| Crystal | Symmetry | Case | Theory | Energy of formation [eV] |
|---|---|---|---|---|
| C2Hf3MoSi2 | P3m1, no. 156 | v_Hf[0] defect (site 3 of 3), 32-atom cell, from the pure elements | DFT-r2SCAN | 4.72 |
| AlGa2InSe4 | P3m1, no. 156 | Ga_In[0] defect (next to 1 Ga and 3 Se), 48-atom cell, from the pure elements | PET-OMat-S+D3(BJ) (machine-learned potential) | -0.30 |